## anti-K2NiF4-type K4OBr2
LDA results
ΔHf: -1.73 eV per atom

## ScBiGa4Al2N8 (Pm)
r2SCAN results
atomic volume: 12.5 A^3/atom